Relaxed structures from a DFT study of these cases:
- an O vacancy with added 2 F near the interface of amorphous HfO2 on amorphous Al2O3
- an O vacancy near the interface of amorphous HfO2 on amorphous Al2O3

They can include metastable forms and reference structures, such as a clean host or a free molecule. Learned potentials proposed many of the starting structures, and made any amorphous part.

A periodic cell (Al52F2Hf40O157), relaxed in HSE06:
251
Lattice="11 0 0 0 11 0 0 0 23.3476" pbc="T T T"
Al 3.31 7.167 0.009
O 0.761 4.522 0.147
Hf 0.053 6.56 0.238
Hf 1.194 9.509 0.341
Hf 4.705 2.317 0.44
O 2.416 0.18 0.527
O 9.682 3.077 0.508
O 3.77 5.462 0.514
O 7.13 7.25 0.632
Hf 8.177 1.842 0.795
Hf 4.523 9.994 0.948
O 10.062 8.237 1.146
Hf 8.069 8.941 1.067
O 1.749 7.611 1.156
O 4.425 7.834 1.314
O 8.594 10.982 1.464
O 7.479 4.979 1.589
O 1.001 1.948 1.683
Hf 5.361 5.832 1.848
O 6.322 9.827 1.78
O 4.402 1.174 2.007
O 5.073 3.77 1.956
O 10.193 5.653 2.012
Hf 0.073 3.78 2.144
O 0.89 9.853 2.354
O 7.067 1.76 2.613
O 3.442 9.946 2.621
Hf 2.364 0.736 2.754
O 1.64 4.411 3.043
Hf 2.903 8.016 3.06
Hf 10.667 8.33 3.144
O 8.444 9.025 3.151
Hf 8.433 5.269 3.328
O 3.902 6.292 3.301
Hf 7.4 10.886 3.349
O 9.544 3.493 3.528
O 6.598 6.464 3.5
Hf 5.296 2.636 3.663
O 1.197 7.195 3.696
O 3.487 1.837 4.143
O 9.427 6.964 4.191
O 7.095 3.975 4.336
O 1.277 0.855 4.449
O 8.967 0.559 4.471
O 4.518 4.241 4.597
Hf 2.612 5.165 4.583
Hf 7.469 7.94 4.737
O 6.366 9.757 4.715
O 3.246 8.564 4.939
Hf 8.387 2.506 5.045
O 10.771 9.149 4.976
O 6.453 1.587 5.166
Hf 10.773 0.105 5.474
O 1.917 3.53 5.575
Hf 5.729 5.558 5.627
O 7.754 6.05 5.748
O 5.773 7.599 5.872
O 1.334 6.06 6.038
Hf 4.658 9.306 6.028
O 4.201 0.294 6.09
Hf 2.635 1.637 6.105
Hf 10.521 7.198 6.104
O 10.269 2.069 6.159
O 10.066 5.106 6.154
O 8.571 8.621 6.229
O 3.81 5.913 6.389
O 1.409 0.026 6.829
O 8.113 3.182 6.906
O 4.377 2.869 7.033
Hf 0.658 4.159 7.014
Hf 5.653 1.294 7.216
O 0.922 8.198 7.331
O 9.9 10.622 7.401
O 7.728 0.83 7.523
O 6.271 5.039 7.522
Hf 8.42 5.113 7.481
Hf 2.599 6.951 7.6
Hf 7.919 9.842 7.6
O 5.877 10.147 7.695
O 1.581 2.442 7.817
O 9.562 6.945 7.867
O 3.692 8.709 7.852
Hf 9.442 1.78 8.065
O 10.099 3.787 8.408
O 1.465 5.414 8.419
Hf 0.649 9.935 8.363
O 3.846 0.835 8.618
Hf 4.904 4.083 8.69
O 6.011 2.409 8.998
O 4.041 5.963 9.207
O 10.988 0.802 9.359
O 8.395 9.248 9.388
Hf 4.302 10.024 9.416
O 8.413 5.442 9.537
Hf 2.199 1.675 9.606
O 3.147 3.548 9.632
O 2.124 10.353 9.729
Hf 9.423 7.325 9.874
O 0.012 8.672 9.936
O 8.868 2.172 9.969
O 5.768 8.485 9.965
O 2.276 7.303 10.156
Hf 2.167 5.222 10.28
O 5.854 0.006 10.449
Hf 9.62 4.015 10.449
O 0.789 3.76 10.548
Hf 4.463 7.25 10.782
O 5.45 4.093 10.887
Hf 5.587 2.027 10.951
O 10.528 6.021 11.002
Hf 7.221 9.619 11.075
O 3.684 1.507 11.202
O 3.654 9.066 11.237
Hf 10.201 0.81 11.293
O 8.258 7.778 11.44
Hf 1.54 8.928 11.378
O 1.275 1.417 11.562
O 8.314 0.192 11.782
O 3.389 5.748 12.041
O 10.142 2.685 12.067
F 8.334 4.379 12.056
O 5.888 6.566 12.111
O 10.992 10.092 12.144
Al 0.835 3.137 12.228
Al 5.219 4.924 12.553
Al 2.752 1.194 12.708
O 6.615 1.999 12.653
Al 10.741 6.224 12.756
O 1.152 7.379 12.812
Al 7.381 7.239 12.923
O 6.84 9.066 12.991
O 0.682 4.757 13.087
F 4.549 3.367 13.222
O 2.139 10.446 13.245
Al 8.15 1.291 13.345
O 2.091 2.787 13.419
O 9.048 6.247 13.505
O 4.281 0.626 13.589
Al 2.699 6.57 13.581
O 9.865 0.746 13.682
O 6.566 4.599 13.86
O 3.55 8.131 13.943
Al 0.345 10.657 13.913
Al 8.306 4.526 13.961
Al 5.616 1.635 14.106
Al 3.632 10.006 14.239
O 8.658 2.809 14.279
O 4.463 5.742 14.343
O 6.998 0.475 14.528
Al 6.827 9.714 14.641
Al 1.53 4.041 14.687
O 6.759 7.251 14.715
Al 10.231 2.099 14.938
Al 4.917 7.465 14.938
O 0.846 1.126 14.997
O 2.026 5.784 15.059
Al 5.407 4.467 15.189
O 10.802 9.588 15.206
O 5.173 9.439 15.25
O 10.857 3.783 15.359
O 5.311 2.673 15.539
O 8.197 9.157 15.621
O 8.428 5.163 15.802
O 3.166 10.843 15.765
Al 8.2 7.276 15.862
Al 2.223 1.332 16.044
O 2.444 3.173 15.99
O 9.976 7.048 16.179
O 9.618 1.187 16.321
Al 10.251 5.163 16.429
Al 9.292 10.386 16.37
Al 0.047 8.423 16.503
O 4.288 7.206 16.584
Al 2.328 6.238 16.796
O 5.854 4.871 16.898
Al 4.327 10.279 17.026
O 1.629 7.897 17.141
Al 5.568 2.288 17.277
O 0.753 5.486 17.325
Al 7.635 4.679 17.351
O 7.276 2.843 17.458
O 7.35 7.117 17.451
O 5.39 0.603 17.587
Al 8.543 1.639 17.597
O 10.347 9.672 17.629
O 8.013 10.972 17.626
O 2.552 1.529 17.748
Al 5.592 7.532 17.736
Al 2.571 3.362 17.781
O 3.206 5.133 17.91
O 9.618 4.392 17.957
O 5.468 9.234 17.95
O 2.927 10.057 18.189
O 4.438 3.126 18.443
Al 4.916 4.938 18.471
Al 6.721 10.324 18.613
Al 2.096 8.641 18.683
O 1.188 3.508 18.933
Al 0.194 5.005 19
O 7.631 5.14 19.086
O 5.308 6.559 19.146
O 9.185 2.043 19.157
Al 10.687 10.365 19.229
Al 2.689 0.495 19.253
Al 7.973 7.022 19.255
O 7.539 8.909 19.445
O 0.858 0.625 19.533
O 9.681 6.975 19.517
Al 8.831 3.844 19.589
O 0.68 8.988 19.68
O 1.097 6.254 19.945
O 3.053 7.915 19.936
O 6.697 0.432 20.113
Al 0.996 2.289 20.198
O 2.749 1.978 20.299
O 5.346 4.441 20.281
Al 3.967 3.209 20.407
O 9.452 10.763 20.392
Al 8.269 1.266 20.524
O 10.287 4.228 20.542
Al 10.987 7.56 20.454
O 3.795 10.639 20.517
O 7.834 3.033 20.839
Al 2.678 6.313 20.768
Al 5.729 6.108 20.969
O 7.238 7.036 20.979
O 2.971 4.538 21.114
Al 3.98 8.886 21.136
Al 7.226 8.78 21.163
Al 5.281 0.32 21.264
O 5.066 2.262 21.435
Al 6.395 3.502 21.633
O 5.644 9.396 21.583
O 4.321 6.976 21.701
O 0.492 2.415 21.912
Al 9.543 10.627 22.135
O 0.069 8.086 22.166
O 8.493 1.022 22.303
Al 10.39 3.876 22.349
O 6.423 5.116 22.387
O 1.941 6.356 22.418
O 8.37 9.322 22.42
O 9.45 5.539 22.722
O 3.114 8.977 22.77
Al 2.513 4.581 22.894
O 0.073 10.951 22.892
O 5.168 0.425 23.039
O 2.835 2.822 23.233
Al 1.362 1.576 23.291
O 6.637 2.743 23.294
Al 7.788 5.73 23.335

A periodic cell (Al52F2Hf40O157), relaxed in HSE06:
251
Lattice="11 0 0 0 11 0 0 0 23.3476" pbc="T T T"
Al 3.301 7.175 -0.001
O 0.76 4.53 0.147
Hf 0.042 6.561 0.236
Hf 1.184 9.511 0.32
Hf 4.702 2.33 0.428
O 2.414 0.181 0.516
O 9.681 3.081 0.511
O 3.761 5.468 0.502
O 7.114 7.261 0.629
Hf 8.171 1.851 0.802
Hf 4.509 10.006 0.938
O 1.739 7.615 1.144
O 10.031 8.22 1.139
Hf 8.054 8.953 1.068
O 4.412 7.836 1.306
O 8.579 10.985 1.46
O 7.47 4.975 1.574
O 1.002 1.948 1.676
Hf 5.349 5.832 1.833
O 6.302 9.836 1.782
O 5.062 3.771 1.949
O 4.392 1.173 1.989
O 10.183 5.64 2.005
Hf 0.073 3.776 2.139
O 0.869 9.85 2.333
O 7.051 1.759 2.6
O 3.427 9.936 2.611
Hf 2.355 0.723 2.737
O 1.636 4.411 3.039
Hf 2.882 7.998 3.032
Hf 10.649 8.332 3.127
O 8.419 9.024 3.148
Hf 8.419 5.246 3.312
O 3.889 6.277 3.292
Hf 7.364 10.884 3.36
O 9.532 3.47 3.508
O 6.584 6.441 3.485
Hf 5.285 2.624 3.644
O 1.167 7.19 3.671
O 3.487 1.803 4.13
O 9.396 6.945 4.161
O 7.08 3.945 4.326
O 1.261 0.835 4.426
O 8.962 0.547 4.452
O 4.498 4.216 4.595
Hf 2.603 5.154 4.589
Hf 7.443 7.914 4.71
O 6.348 9.724 4.718
O 3.206 8.523 4.914
Hf 8.379 2.484 5.019
O 10.735 9.135 4.957
O 6.448 1.521 5.109
Hf 10.762 0.08 5.452
O 1.914 3.489 5.542
Hf 5.689 5.533 5.628
O 7.726 6.024 5.739
O 5.755 7.56 5.852
O 1.277 6.02 6.008
Hf 4.618 9.232 6.011
O 4.162 0.213 6.067
Hf 2.627 1.597 6.072
O 10.024 5.038 6.106
Hf 10.473 7.145 6.061
O 10.277 2.051 6.154
O 8.561 8.562 6.212
O 3.779 5.884 6.408
O 1.393 10.978 6.801
O 8.095 3.121 6.893
O 4.342 2.752 6.995
Hf 0.626 4.07 6.96
Hf 5.63 1.179 7.157
O 0.863 8.177 7.272
Hf 8.394 5.067 7.441
O 9.876 10.59 7.385
O 7.706 0.756 7.461
O 6.245 4.956 7.493
Hf 2.477 6.921 7.61
Hf 7.901 9.775 7.576
O 5.863 10.049 7.684
O 1.592 2.372 7.794
O 9.561 6.874 7.843
O 3.672 8.632 7.818
Hf 9.402 1.727 8.038
O 1.538 5.231 8.332
Hf 0.625 9.903 8.33
O 10.075 3.744 8.392
O 3.861 0.697 8.659
Hf 4.899 3.971 8.657
O 5.988 2.251 8.909
O 10.988 0.763 9.338
O 4.129 5.851 9.329
O 8.356 9.172 9.371
Hf 4.277 9.83 9.406
O 8.367 5.417 9.492
Hf 2.225 1.601 9.57
O 3.161 3.463 9.631
O 2.103 10.261 9.72
O 2.054 7.224 9.808
O 8.846 2.122 9.935
Hf 9.373 7.277 9.851
O 10.917 8.656 9.887
O 5.815 8.379 10.034
Hf 2.196 5.203 10.241
Hf 9.6 3.995 10.389
O 0.761 3.806 10.541
O 5.83 10.856 10.46
O 5.621 3.906 10.706
Hf 5.6 1.819 10.843
Hf 4.636 7.018 10.894
O 10.432 5.984 11.009
Hf 7.252 9.546 11.093
O 3.697 1.479 11.198
O 3.595 8.801 11.153
Hf 10.221 0.795 11.267
Hf 1.484 8.771 11.254
O 1.266 1.453 11.534
O 8.325 7.766 11.515
O 8.281 0.213 11.767
F 8.003 4.295 11.839
O 10.094 2.714 12.021
O 3.173 5.978 11.971
O 6.115 6.29 12.089
O 0.041 10.091 12.093
Al 0.82 3.155 12.203
Al 6.209 4.452 12.291
O 6.586 2.157 12.627
Al 2.75 1.226 12.7
Al 10.748 6.2 12.742
O 1.083 7.407 12.793
Al 7.438 7.175 12.989
O 6.796 9.005 12.992
O 0.64 4.731 13.099
F 4.728 3.766 13.204
Al 8.188 1.351 13.281
O 2.148 10.559 13.291
O 2.125 2.829 13.387
O 4.331 0.656 13.543
O 9.077 6.122 13.507
O 9.905 0.781 13.63
Al 2.768 6.638 13.614
Al 0.375 10.68 13.88
O 6.767 4.643 14.007
O 3.534 8.249 13.995
Al 5.659 1.619 14.106
O 8.701 2.821 14.27
Al 8.471 4.56 14.279
Al 3.627 10.078 14.251
O 7.039 0.492 14.431
O 4.406 5.945 14.469
Al 6.842 9.728 14.615
Al 1.501 4.106 14.667
O 6.804 7.299 14.769
Al 10.261 2.118 14.943
O 0.842 1.183 15.011
Al 5.299 4.521 14.99
O 1.973 5.852 15.044
Al 4.901 7.573 15.024
O 10.802 9.648 15.197
O 5.207 9.508 15.284
O 10.81 3.856 15.375
O 5.283 2.711 15.459
O 8.205 9.234 15.634
O 3.204 10.94 15.763
Al 2.227 1.4 16.04
O 2.424 3.24 15.973
O 8.48 5.205 15.96
Al 8.185 7.405 15.964
O 9.956 7.123 16.224
O 9.598 1.238 16.313
Al 9.309 10.448 16.377
Al 10.279 5.227 16.535
Al 0.054 8.489 16.498
O 4.246 7.353 16.675
O 5.784 4.881 16.84
Al 2.346 6.314 16.778
Al 4.345 10.361 17.036
O 1.624 7.965 17.131
Al 5.54 2.38 17.214
O 7.264 2.891 17.416
Al 7.506 4.714 17.353
O 0.796 5.556 17.351
O 5.401 0.697 17.545
O 7.3 7.198 17.499
O 8.019 0.012 17.634
Al 8.522 1.685 17.595
O 10.361 9.735 17.629
O 2.545 1.591 17.742
Al 2.575 3.425 17.766
Al 5.554 7.632 17.816
O 3.199 5.195 17.893
O 5.462 9.334 18.013
O 9.746 4.428 18.059
O 2.926 10.117 18.174
O 4.419 3.179 18.425
Al 4.886 4.989 18.44
Al 6.75 10.375 18.648
Al 2.106 8.694 18.672
O 1.248 3.553 18.964
Al 0.246 5.024 19.028
O 9.164 2.085 19.149
O 7.655 5.176 19.057
Al 2.689 0.544 19.246
O 5.294 6.584 19.166
Al 10.697 10.414 19.236
Al 7.968 7.063 19.276
O 0.861 0.679 19.53
O 7.539 8.951 19.473
Al 8.875 3.894 19.593
O 9.663 7.06 19.558
O 0.695 9.039 19.683
O 3.061 7.951 19.921
O 1.097 6.304 19.957
O 6.7 0.483 20.122
Al 1.019 2.33 20.216
O 2.767 2 20.314
O 5.368 4.459 20.262
Al 3.98 3.239 20.39
O 9.457 10.809 20.395
Al 8.276 1.315 20.533
Al 10.996 7.615 20.462
O 3.796 10.667 20.51
O 10.328 4.242 20.576
Al 2.683 6.346 20.765
O 7.869 3.092 20.858
Al 5.714 6.119 20.976
O 7.22 7.052 20.983
O 2.985 4.567 21.102
Al 3.974 8.919 21.131
Al 7.217 8.795 21.183
Al 5.277 0.351 21.261
O 5.074 2.29 21.43
Al 6.405 3.524 21.632
O 5.637 9.42 21.588
O 4.309 6.996 21.698
O 0.497 2.42 21.922
Al 9.534 10.652 22.137
O 0.088 8.123 22.179
O 8.483 1.044 22.306
Al 10.39 3.878 22.363
O 6.402 5.134 22.394
O 1.933 6.364 22.411
O 8.371 9.339 22.421
O 9.439 5.553 22.722
O 3.106 8.988 22.762
Al 2.507 4.59 22.88
O 0.066 10.968 22.894
O 5.162 0.441 23.032
O 2.833 2.833 23.223
Al 1.363 1.578 23.287
O 6.637 2.757 23.29
Al 7.778 5.745 23.332
